compound; space group; functional; superconducting critical temperature Tc at μ* = 0.10 [K]; superconducting critical temperature Tc at μ* = 0.16 [K]
C15b ZrCu5; -; r²SCAN; 1.5; 0.38
Pd20Te7; R-3; GGA-PBEsol; 1.1; 0.34